formula  symmetry  case  functional  Voronoi spin population of the atom [electrons]
diamond cubic Si  Fd3̄m  Fe interstitial next to Ga at a substitutional site, charge 0, spin 3/2, about C3v symmetry, nucleus: Si with 4 Si at 2.34 to 2.39 Å and 1 Fe at 2.45 Å, 2.45 Å from the atom with the most spin, mean of 3 alike  r2SCAN on HSE06 geometries  0.046